We ran AM05 on ZrNbMo2N4 (space group Pmm2) and found that its density of states within about 0.2 eV of the Fermi energy is 0.297 states/eV per atom.
When Li3Sc3Ag3AlGa2 (space group Imm2) is calculated with PBEsol, the volume per atom is 16.2 Å3/atom.